DFT results

PBEsol gives CdHgOTe (I212121) (1 + 1 superlattice) a highest zone-centre vibration of the computed cell of 397.0 cm⁻¹. MACE-MPA-0 (machine-learned potential) gives GaInCdZnAg2 (Pm) (1 + 1 superlattice) (remark: doubtful: it relaxed to a cell whose proportions differ from the given one's by over 8%) a highest zone-centre vibration of the computed cell of 133.5 cm⁻¹. rigid-ion Morse (force field) gives TiMg2GeO6 (C2/m) (1 + 1 superlattice) a highest zone-centre vibration of the computed cell of 834.1 cm⁻¹. PBEsol gives Rb3Cs3TeSe5 (P31m) (1 + 1 superlattice) a highest zone-centre vibration of the computed cell of 240.0 cm⁻¹ and a median energy of the optical transitions of 5.248 eV. PET-OMat-S (machine-learned potential) gives ScLuSe4 (P4mm) (1 + 1 superlattice) a highest zone-centre vibration of the computed cell of 218.2 cm⁻¹. PET-OMAD-S (machine-learned potential) gives AuAgPdSe (Amm2) (1 + 1 superlattice) a highest zone-centre vibration of the computed cell of 248.3 cm⁻¹. PET-OMat-S (machine-learned potential) gives SnNi2Co2U (Imm2) (1 + 1 superlattice) a highest zone-centre vibration of the computed cell of 323.8 cm⁻¹. PET-OMat-S (machine-learned potential) predicts that Zn2HgSeTe2 (C222) has a highest zone-centre vibration of the computed cell of 179.9 cm⁻¹. MACE-MPA-0 (machine-learned potential) gives NiIr3La2As2P2 (P-4m2) (1 + 1 superlattice) a highest zone-centre vibration of the computed cell of 292.1 cm⁻¹. SevenNet-0 (machine-learned potential) gives Mo4Rh2CoNi (Pmm2) (1 + 1 superlattice) a highest zone-centre vibration of the computed cell of 218.3 cm⁻¹. r2SCAN+D3(BJ) predicts that Cs2CAs2 (C2/m) has a highest zone-centre vibration of the computed cell of 1128 cm⁻¹. SevenNet-0 (machine-learned potential) predicts that RbCsH2Te2 (Pm) (1 + 1 superlattice) has a highest zone-centre vibration of the computed cell of 1816 cm⁻¹. rigid-ion Morse (force field) predicts that SnMg2GeO6 (C2/m) (1 + 1 superlattice) has a highest zone-centre vibration of the computed cell of 828.0 cm⁻¹. SevenNet-0 (machine-learned potential) predicts that ScAlTe3 (Imm2) (1 + 1 superlattice) has a highest zone-centre vibration of the computed cell of 342.8 cm⁻¹. PET-MAD-S 1.6 (machine-learned potential) predicts that Sr2Ag2AsBi (P3m1) has a highest zone-centre vibration of the computed cell of 164.8 cm⁻¹. PET-MAD-S 1.6 (machine-learned potential) predicts that Sn4SPoTe2 (Fmm2) has a highest zone-centre vibration of the computed cell of 210.5 cm⁻¹.